Computed values

Crystal & Space group & Method & Average volume per atom [Å3/atom] \\
\hline
V$_2$Ba$_2$O$_5$ & P4/mmm & PET-OMat-S (machine-learned potential) & 15.0 \\